{"compound": "Ga₂InCd₃Sb₃S₃", "space_group": "Cm", "method": "PBEsol+D3(BJ)", "remark": "doubtful: it includes the strain energy of another functional's geometry", "energy of mixing from CdGaSbS and CdInSbS in the R3m structure [meV/atom]": -1.327}